| Compound | Case | Method | Remark | IIR per cell (E ⊥ surface) [km/mol] |
|---|---|---|---|---|
| α-cristobalite SiO2(101) surface with 4.9 single silanol groups per nm² | band of the bend of CH bonded to two C and Ru (mixed with the C-C stretch of CH bonded to two C and Ru; the 4th highest in wavenumber of 6 such; 2 modes per cell) at the reacting site before the step O-Ru(C5H5)(CO)2* + H2O → O-Ru(OH)(CO)2* + CpH (earlier: RuCpEt(CO)2 binds at O-H and loses Et as C2H6), supercell cross-section 1.6 nm² | r2SCAN+rVV10 | not checked against measurements | 2.6 |